First-principles data

[GGA-PBEsol] HfCrCN [P3m1] (remark: not the ground state): average DOS within approximately ±0.4 eV of the Fermi level = 0.637 states/eV per atom, electron spin polarization in an energy window around EF = 48.94 %, largest local magnetic moment (spin contribution) = 1.495 μ_B